C$_{7}$H$_{11}$NNiO$_{8}$ (space group #2) by HSE06 → calculated band gap 3.81 eV
MgTi$_{2}$Pt$_{3}$ (space group #123) by r2SCAN → calculated band gap 0.00 eV
Na2Sc2USe6 (space group C2/m) by HSE06 → calculated band gap 2.30 eV
NiP$_{4}$O$_{11}$ (space group #14) by HSE06 → calculated band gap 6.03 eV
Ca$_{3}$Ni$_{7}$Cu$_{2}$ (space group #166) by r2SCAN → calculated band gap 0.00 eV
NaGeTaO$_{5}$ (space group #15) by HSE06 → calculated band gap 5.16 eV
Sr$_{2}$MgAs$_{2}$ (space group #72) by r2SCAN+rVV10 → calculated band gap 1.58 eV
IrH$_{2}$Cl$_{6}$ (space group #15) by r2SCAN+rVV10 → calculated band gap 0.38 eV
Zr(C$_{2}$O$_{4}$)(OH)$_{2}$ (space group #15) by r2SCAN → calculated band gap 3.76 eV
CdZn3Te4 (space group P-43m) by GW (G₀W₀@r2SCAN) → calculated band gap 2.28 eV
YTa$_{2}$Ru$_{3}$ (space group #123) by r2SCAN → calculated band gap 0.00 eV
BaTiSi$_{2}$O$_{7}$ (space group #5) by HSE06 → calculated band gap 4.27 eV
α-Y$_{2}$TiO$_{5}$ by GW (G₀W₀@r2SCAN) → calculated band gap 5.78 eV
KTlCuCl$_{3}$ (space group #63) by HSE06 → calculated band gap 3.15 eV
Li3MoCl6 (space group P-31c) by HSE06 → calculated band gap 3.67 eV
CsNa$_{2}$TlCl$_{6}$ (space group #146) by HSE06 → calculated band gap 3.39 eV
Na$_{3}$PuV$_{2}$S$_{6}$ (space group #12) by r2SCAN → calculated band gap 0.11 eV
LiBa$_{5}$GaN$_{3}$F$_{5}$ (space group #62) by HSE06 → calculated band gap 2.29 eV
YTaS$_{4}$ (space group #15) by HSE06 → calculated band gap 2.34 eV
EuYbSn (space group #194) by HSE06 → calculated band gap 0.00 eV
Y$_{3}$Pt$_{7}$Ge$_{2}$ (space group #65) by r2SCAN → calculated band gap 0.00 eV
Ag2Br4Cl (space group C2/m) by HSE06 → calculated band gap 0.37 eV
C$_{12}$H$_{14}$O$_{2}$ (space group #2) by HSE06 → calculated band gap 3.16 eV
HfCuGe (space group #62) by r2SCAN → calculated band gap 0.00 eV
ZnGa$_{3}$ (space group #65) by r2SCAN → calculated band gap 0.00 eV
Sr$_{2}$CuAg (space group #11) by r2SCAN → calculated band gap 0.00 eV
Y(SeO$_{3}$)Cl (space group #62) by r2SCAN → calculated band gap 4.98 eV
Sr$_{4}$AlIrO$_{8}$ (space group #14) by HSE06 → calculated band gap 0.72 eV
monoclinic URb2S3 (space group #12) by HSE06 → calculated band gap 2.58 eV
CaCuVTe3 (space group P21/m) by HSE06 → calculated band gap 0.34 eV
K$_{4}$ScPu$_{3}$Te$_{8}$ (space group #166) by HSE06 → calculated band gap 1.74 eV
KSrCdBr5 (space group C2/c) by HSE06 → calculated band gap 4.56 eV